SnGeS$_{4}$ in P3m1 was studied in DFT-LDA, where its mean electron effective mass equals 0.32 electron masses.
Within DFT (PBE), a sheet of SnGeSe4 (remark: doubtful: the gap is so narrow that the bands may be inverted) is found to have a mean electron effective mass of 0.37 electron masses.
HfO2 in Pca21 (+4.5% shear strain between [100] and [010]) was studied in DFT (PBEsol), where its mean electron effective mass equals 1.76 electron masses.
SrMgF4 in R-3m was studied in GLLB-SC, where its mean electron effective mass equals 0.57 electron masses.
Within PW91, HfTiS$_{4}$ in P-4m2 (remark: doubtful: the gap is so narrow that the bands may be inverted) is found to have a mean electron effective mass of 0.14 electron masses.
CdMg$_{4}$S$_{5}$ in R3m was studied in DFT (PBEsol), where its mean electron effective mass equals 0.24 electron masses.
Within LDA+U, Na$_{2}$MgMn$_{3}$O$_{8}$ in R-3m is found to have a mean electron effective mass of 0.99 electron masses.
ZrHfO$_{4}$ in P4/mmm was studied in DFT (PBEsol) (remark: doubtful), where its mean electron effective mass equals 0.83 electron masses.
Within PBE+D3(BJ), In$_{4}$Se$_{3}$S in R3m (remark: doubtful: the gap is so narrow that the bands may be inverted) is found to have a mean electron effective mass of 0.06 electron masses.
A 2D sheet of indium(II) telluride (InTe) was studied in GLLB-SC, where its mean electron effective mass equals 0.41 electron masses.
ZnSiO3 in Cm (-1% biaxial strain in the (001) plane) was studied in DFT (PBEsol), where its mean electron effective mass equals 0.31 electron masses.
wurtzite aluminium nitride was studied in r2SCAN meta-GGA, where its mean electron effective mass equals 0.31 electron masses.
A 2D sheet of Mo$_{2}$S$_{3}$Te was studied in r2SCAN meta-GGA, where its mean electron effective mass equals 0.48 electron masses.
Within DFT (PBEsol), AgSbF$_{4}$ in Cmmm is found to have a mean electron effective mass of 0.80 electron masses.
Within r2SCAN meta-GGA, cubic CsO$_{4}$Cl (-0.5% uniaxial strain along [110]) is found to have a mean electron effective mass of 0.56 electron masses.
Within DFT (PBE), LiCdF$_{3}$ in Pm-3m is found to have a mean electron effective mass of 0.50 electron masses.
PbVO3 in P4mm (+2.25% biaxial strain in the (001) plane) was studied in r2SCAN meta-GGA (remark: doubtful), where its mean electron effective mass equals 2.87 electron masses.
Within r²SCAN+rVV10, SnGeS$_{2}$ in P4mm is found to have a mean electron effective mass of 0.30 electron masses.
SrCa$_{2}$F$_{6}$ in I4/mmm (-1% biaxial strain in the (001) plane) was studied in r²SCAN+D3(BJ), where its mean electron effective mass equals 0.61 electron masses.
Zn$_{2}$SSe in Cm (+1% biaxial strain in the (100) plane, other dimensions held) was studied in DFT (PBEsol), where its mean electron effective mass equals 0.12 electron masses.
BaSrTi2O6 in P4/mmm was studied in r2SCAN meta-GGA, where its mean electron effective mass equals 0.62 electron masses.
Within DFT (PBE), GeSi$_{2}$N$_{4}$ in Pm (-2.4% biaxial strain in the (100) plane, other dimensions held) is found to have a mean electron effective mass of 0.42 electron masses.
Li2S in Fm-3m (on the lattice of Li2Se) was studied in PBE+D3(BJ), where its mean electron effective mass equals 0.42 electron masses.
KCO2 in Pbam (+1.5% shear strain between [010] and [001]) was studied in DFT (PBEsol), where its mean electron effective mass equals 1.43 electron masses.